Computed values

PBE gives orthorhombic ZnCd₃SSeTe₂ in Pmm2 a calculated density of 5.277 g cm⁻³, an average nearest-neighbor distance ⟨d_NN⟩ of 2.602 Å, a lattice parameter along the a axis of 4.390 Å, a lattice parameter b of 8.848 Å, a lattice parameter c of 6.229 Å and a mean Cd–neighbor distance (4 nearest neighbors) of 2.734 Å. PBEsol gives monoclinic intermetallic CoNiPd₂ in P2/m a calculated density of 10.78 g cm⁻³, an average nearest-neighbor distance ⟨d_NN⟩ of 2.592 Å, a mean Co–neighbor distance (12 nearest neighbors) of 2.621 Å and a mean Ni–neighbor distance (12 nearest neighbors) of 2.621 Å. PBEsol gives monoclinic strontium hafnium niobium oxide Sr₂HfNbO₆ in P2₁/c a calculated density of 6.846 g cm⁻³, an average nearest-neighbor distance ⟨d_NN⟩ of 2.137 Å, a lattice parameter along the a axis of 5.697 Å, a lattice parameter b of 5.706 Å, a lattice parameter c of 9.900 Å and an interaxial angle β in the conventional cell of 125.1 deg. PBEsol predicts that RbW2O6 in Fd-3m has a calculated density of 6.630 g cm⁻³, an average nearest-neighbor distance ⟨d_NN⟩ of 2.076 Å, a lattice parameter along the a axis of 10.32 Å and a mean Rb–neighbor distance (6 nearest neighbors) of 3.244 Å. PBEsol gives monoclinic InGa₂Al₃AsP₅ in Cm a calculated density of 3.637 g cm⁻³, an average nearest-neighbor distance ⟨d_NN⟩ of 2.382 Å, a lattice parameter along the a axis of 14.60 Å, a lattice parameter b of 3.925 Å, a lattice parameter c of 9.352 Å and an interaxial angle β in the conventional cell of 105.7 deg. PBEsol gives Na4Zn4SiCSe2 in I4mm a calculated density of 3.951 g cm⁻³, an average nearest-neighbor distance ⟨d_NN⟩ of 2.489 Å, a lattice parameter along the a axis of 5.683 Å, a lattice parameter c of 14.36 Å, a mean C–neighbor distance (4 nearest neighbors) of 2.037 Å and a mean Si–neighbor distance (4 nearest neighbors) of 2.452 Å. PBE gives triclinic lanthanum yttrium tantalum oxide LaYTa₂O₈ in P1 a calculated density of 7.908 g cm⁻³, an average nearest-neighbor distance ⟨d_NN⟩ of 2.048 Å, a lattice parameter along the a axis of 5.244 Å, a lattice parameter b of 5.245 Å, a lattice parameter c of 5.503 Å and a mean Y–neighbor distance (7 nearest neighbors) of 2.382 Å. PBE predicts that tetragonal intermetallic Ta₂GaAg₅ in P4̄m2 has a calculated density of 11.62 g cm⁻³, an average nearest-neighbor distance ⟨d_NN⟩ of 2.816 Å, a lattice parameter along the a axis of 4.646 Å, a lattice parameter c of 6.427 Å, a mean Ga–neighbor distance (12 nearest neighbors) of 2.957 Å and a mean Ag–neighbor distance (12 nearest neighbors) of 2.968 Å. PBEsol predicts that beta-quartz germanium(IV) oxide has a calculated density of 3.519 g cm⁻³, an average nearest-neighbor distance ⟨d_NN⟩ of 1.739 Å, a lattice parameter along the a axis of 5.383 Å, a lattice parameter c of 5.902 Å and a mean Ge–neighbor distance (4 nearest neighbors) of 1.739 Å. When GeO2 (tetragonal, P42/mnm) is measured, the density is 6.239 g/cm³ (298 K). PBEsol gives orthorhombic CdCuGeO₄ in Pmc2₁ a calculated density of 6.769 g cm⁻³, an average nearest-neighbor distance ⟨d_NN⟩ of 1.980 Å, a lattice parameter along the a axis of 2.900 Å, a lattice parameter b of 5.550 Å, a lattice parameter c of 9.531 Å and a mean Cu–neighbor distance (6 nearest neighbors) of 2.158 Å. PBE gives rhombohedral ordered SnSe₁.₅S₀.₅ in R3̄m a calculated density of 5.144 g cm⁻³, an average nearest-neighbor distance ⟨d_NN⟩ of 2.694 Å, a lattice parameter along the a axis of 7.669 Å, a lattice parameter c of 19.25 Å, a mean S–neighbor distance (3 nearest neighbors) of 2.626 Å and a mean Se–neighbor distance (3 nearest neighbors) of 2.744 Å. r²SCAN predicts that monoclinic HfZrTi₂Ge₄Si₄ in C2 has a calculated density of 6.628 g cm⁻³, an average nearest-neighbor distance ⟨d_NN⟩ of 2.629 Å, a lattice parameter along the a axis of 8.848 Å, a lattice parameter b of 8.637 Å, a lattice parameter c of 5.038 Å and an interaxial angle β in the conventional cell of 90.07 deg. PBE gives monoclinic intermetallic Co₄PdPtNi₈ in P2/m a calculated density of 10.17 g cm⁻³, an average nearest-neighbor distance ⟨d_NN⟩ of 2.481 Å, a lattice parameter along the a axis of 4.442 Å, a lattice parameter b of 2.567 Å, a lattice parameter c of 14.50 Å and an interaxial angle β in the conventional cell of 95.85 deg. PBEsol gives orthorhombic Mg₃ZnSO₃ in Amm2 a calculated density of 3.994 g cm⁻³, an average nearest-neighbor distance ⟨d_NN⟩ of 2.159 Å, a lattice parameter along the a axis of 3.172 Å, a lattice parameter b of 9.095 Å, a lattice parameter c of 6.294 Å and a mean O–neighbor distance (6 nearest neighbors) of 2.216 Å. r²SCAN gives Sr2Br2ClI in P3m1 a calculated density of 2.938 g cm⁻³, an average nearest-neighbor distance ⟨d_NN⟩ of 2.985 Å, a lattice parameter along the a axis of 5.162 Å, a lattice parameter c of 12.19 Å, a mean Br–neighbor distance (2 nearest neighbors) of 2.955 Å and a mean Cl–neighbor distance (2 nearest neighbors) of 2.980 Å. PBE predicts that In6AlGaP8 in P1 has a calculated density of 4.299 g cm⁻³, an average nearest-neighbor distance ⟨d_NN⟩ of 2.481 Å, a lattice parameter along the a axis of 7.926 Å, a lattice parameter b of 7.942 Å, a lattice parameter c of 8.242 Å and a mean Ga–neighbor distance (4 nearest neighbors) of 2.442 Å. PBE predicts that L12 LaPb3 in Pm-3m has a calculated density of 10.24 g cm⁻³, an average nearest-neighbor distance ⟨d_NN⟩ of 3.520 Å, a lattice parameter along the a axis of 4.978 Å and a mean Pb–neighbor distance (12 nearest neighbors) of 3.520 Å. In experiments on it, a = 4.903 Å (ordered Cu3Au type). PBE gives orthorhombic ordered GaP₀.₅Sb₀.₅ in Pmc2₁ a calculated density of 4.841 g cm⁻³, an average nearest-neighbor distance ⟨d_NN⟩ of 2.466 Å, a lattice parameter along the a axis of 4.127 Å, a lattice parameter b of 7.150 Å, a lattice parameter c of 6.793 Å and a mean P–neighbor distance (4 nearest neighbors) of 2.423 Å. PBEsol predicts that orthorhombic Li₃NbTe₂S₂ in Cmm2 has a calculated density of 2.933 g cm⁻³, an average nearest-neighbor distance ⟨d_NN⟩ of 2.426 Å, a lattice parameter along the a axis of 8.414 Å, a lattice parameter b of 9.293 Å, a lattice parameter c of 6.272 Å and a mean S–neighbor distance (4 nearest neighbors) of 2.414 Å. PBE gives BiSbP2O10 in P-1 a calculated density of 4.808 g cm⁻³, an average nearest-neighbor distance ⟨d_NN⟩ of 1.679 Å, a lattice parameter along the a axis of 5.355 Å, a lattice parameter b of 5.558 Å, a lattice parameter c of 7.284 Å and a mean P–neighbor distance (4 nearest neighbors) of 1.562 Å. PBEsol predicts that trigonal scandium indium aluminum nitride Sc₂InAl₃N₆ in P31m has a calculated density of 4.096 g cm⁻³, an average nearest-neighbor distance ⟨d_NN⟩ of 1.944 Å, a lattice parameter along the a axis of 5.685 Å, a lattice parameter c of 5.354 Å, a mean In–neighbor distance (4 nearest neighbors) of 2.118 Å and a mean Sc–neighbor distance (4 nearest neighbors) of 2.055 Å. r²SCAN predicts that monoclinic La₂Sc₈AlInN₁₂ in C2/m has a calculated density of 5.213 g cm⁻³, an average nearest-neighbor distance ⟨d_NN⟩ of 2.181 Å, a lattice parameter along the a axis of 10.87 Å, a lattice parameter b of 10.07 Å, a lattice parameter c of 5.628 Å and an interaxial angle β in the conventional cell of 101.5 deg. PBEsol gives trigonal intermetallic Ag₃LiCd₂ in P3̄m1 a calculated density of 8.861 g cm⁻³, an average nearest-neighbor distance ⟨d_NN⟩ of 2.785 Å, a lattice parameter along the a axis of 4.616 Å, a lattice parameter c of 5.641 Å, a mean Cd–neighbor distance (8 nearest neighbors) of 2.831 Å and a mean Li–neighbor distance (8 nearest neighbors) of 2.813 Å. PBEsol gives monoclinic Ge₃SnSi₂N₈ in Pm a calculated density of 4.799 g cm⁻³, an average nearest-neighbor distance ⟨d_NN⟩ of 1.806 Å, a lattice parameter along the a axis of 8.072 Å, a lattice parameter b of 3.086 Å, a lattice parameter c of 8.072 Å and an interaxial angle β in the conventional cell of 119.7 deg.